DFT results

RPBE//rev-vdW-DF2 predicts that CO_ads → C$_{ads}$ + O_ads on Ir(211) (O precoverage 3.7 nm⁻²) (periodic surface cell of 1.09 square nanometres) has an activation barrier from the adsorbed reactant of 3.05 eV, a reverse activation barrier from the separately adsorbed products of 0.83 eV, an energy of the transition state relative to the gas-phase reactant of 1.45 eV and an energy of the transition state less that on the clean surface, both relative to the gas of 1.05 eV. r2SCAN on HSE06 geometries gives the vacancy-As pair (V$_{\mathrm{Si}}$–As$_{\mathrm{Si}}$) in 4H-carborundum (space group No. 186) (4H polytype, charge -1, spin 1, on the quasi-cubic site of Si and the quasi-cubic site of Si, about C1 symmetry, nucleus: As with 4 C at 1.82 to 1.95 Å, part of the defect, 4.88 Å from the atom with the most spin) (remark: the isotropic part lacks core polarization; in a test radical the isotropic part was over 25% off the all-electron value) an isotropic ⁷⁵As hyperfine coupling a of -0.97 MHz and an axial ⁷⁵As hyperfine coupling b (A∥ = a + 2b) of 0.32 MHz. optB88-vdW//r2SCAN+rVV10 gives the reaction O-H* + Ru(tmm)(CO)3 → O-Ru(CO)3(tmm·H)* (Ru(tmm)(CO)3 = tricarbonyl(trimethylenemethane)ruthenium) at a full inhibitor layer of tris(dimethylamino)(methyl)silane (bound by SiMe(NMe2)3 + H* → SiC5H15N2* + C2H7N; 1.4 per nm²), less one molecule per cell, on OH-terminated amorphous SiO$_2$ (4.1 OH nm⁻²) (1.45 nm² periodic slab model) (remark: not checked against measurements; one patch of a glass that a learned potential made; the slab has a lower form) a transition-state energy (relative to the separated reactants) of 0.04 eV, an activation barrier (from the adsorbed state) of 1.02 eV, a shift of the transition-state energy by the inhibitor (inhibited less uninhibited surface, each at its best site) of 0.14 eV and a reaction energy (from the separated reactants to the adsorbed products) of -1.49 eV. r2SCAN+rVV10//rev-vdW-DF2 predicts that the elementary step NHNH* + * → NHN* + H* on Ru(0001) (remark: the same calculation in rev-vdW-DF2 missed its lab check) has an activation barrier from the adsorbed reactant of 1.08 eV and an energy of the transition state relative to the gas-phase reactant of -1.79 eV.